| Crystal | Space group | System | Theory | Remark | Result |
|---|---|---|---|---|---|
| TiAl | P4/mmm | N migration by the interstitial mechanism | RPBE on rescaled r2SCAN geometries | not checked against measurements; run without spin, though r2SCAN would give the crystal moments; reaching this path from the most stable site may cost more | migration barrier for diffusion within the (001) plane (without zero-point energy) 1.98 eV; migration barrier for diffusion within the (001) plane (with zero-point energy from r2SCAN) 1.95 eV |
| NbAl3 | I4/mmm | F migration by the interstitial mechanism | DFT-r2SCAN | not checked against measurements; a lower path may have been missed; the barrier differs much at the rougher settings that chose the path | migration barrier for diffusion within the (001) plane (without zero-point energy) 0.43 eV; migration barrier for diffusion within the (001) plane (with zero-point energy) 0.41 eV |
| dipalladium silicide | P-62m | H hopping between interstitial positions | DFT-r2SCAN | not checked against measurements | migration barrier for diffusion within the (001) plane (without zero-point energy) 0.24 eV; migration barrier for diffusion within the (001) plane (with zero-point energy) 0.16 eV |
| Ti2AlN | P63/mmc | H migration by the interstitial mechanism | RPBE on rescaled r2SCAN geometries | not checked against measurements | migration barrier for diffusion within the (001) plane (without zero-point energy) 0.36 eV; migration barrier for diffusion within the (001) plane (with zero-point energy from r2SCAN) 0.37 eV |
| elemental ruthenium | P6_3/mmc | Br hopping between interstitial positions | r2SCAN+rVV10 on rescaled r2SCAN geometries | not checked against measurements; the small cell strains the interstitial, raising its energy; the small cell strains the saddle, raising its energy | migration barrier for diffusion within the (001) plane (without zero-point energy) 0.64 eV; migration barrier for diffusion within the (001) plane (with zero-point energy from r2SCAN) 0.62 eV |
| TiB2 | P6/mmm | O migration by the interstitial mechanism | DFT-r2SCAN | not checked against measurements | migration barrier for diffusion within the (001) plane (without zero-point energy) 0.78 eV; migration barrier for diffusion within the (001) plane (with zero-point energy) 0.75 eV |
| TiSi2 | Fddd | H migration by the interstitial mechanism, with a the shortest axis and c the longest | RPBE on rescaled r2SCAN geometries | not checked against measurements | migration barrier for diffusion within the (001) plane (without zero-point energy) 0.38 eV; migration barrier for diffusion within the (001) plane (with zero-point energy from r2SCAN) 0.36 eV |
| Ti | P63/mmc | C migration by the interstitial mechanism | RPBE on rescaled r2SCAN geometries | the same calculation in r2SCAN missed its lab check on diffusivities | migration barrier for diffusion within the (001) plane (without zero-point energy) 1.85 eV; migration barrier for diffusion within the (001) plane (with zero-point energy from r2SCAN) 1.81 eV |
| Co | P63/mmc | B migration by the interstitial mechanism, ferromagnetic | PBEsol on rescaled RPBE geometries | the same calculation in RPBE missed its lab check on diffusivities | migration barrier for diffusion within the (001) plane (without zero-point energy) 0.99 eV; migration barrier for diffusion within the (001) plane (with zero-point energy from RPBE) 0.96 eV |
| titanium aluminum carbide (Ti2AlC) | P6_3/mmc | H hopping between interstitial positions | DFT-r2SCAN | not checked against measurements | migration barrier for diffusion within the (001) plane (without zero-point energy) 0.39 eV; migration barrier for diffusion within the (001) plane (with zero-point energy) 0.34 eV |
| Ru2Al3 intermetallic | I4/mmm | F hopping between interstitial positions | DFT-r2SCAN | not checked against measurements; the barrier differs much at the rougher settings that chose the path | migration barrier for diffusion within the (001) plane (without zero-point energy) 0.59 eV; migration barrier for diffusion within the (001) plane (with zero-point energy) 0.59 eV |
| TiAl3 | I4/mmm | N migration by the interstitial mechanism | RPBE on rescaled r2SCAN geometries | not checked against measurements | migration barrier for diffusion within the (001) plane (without zero-point energy) 1.28 eV; migration barrier for diffusion within the (001) plane (with zero-point energy from r2SCAN) 1.27 eV |
| nickel monosilicide | Pnma | Cl hopping between interstitial positions, at rest Cl takes a site of Si and pushes that atom out | DFT-r2SCAN | not checked against measurements; the small cell strains the interstitial, raising its energy; the small cell strains the saddle, raising its energy; an unconverged hop may be higher; a lower path may have been missed; reaching this path from the most stable site may cost more | migration barrier for diffusion within the (001) plane (without zero-point energy) 1.65 eV; migration barrier for diffusion within the (001) plane (with zero-point energy) 1.67 eV |
| tantalum heminitride | P-31m | O hopping between interstitial positions | DFT-r2SCAN | not checked against measurements | migration barrier for diffusion within the (001) plane (without zero-point energy) 1.25 eV; migration barrier for diffusion within the (001) plane (with zero-point energy) 1.23 eV |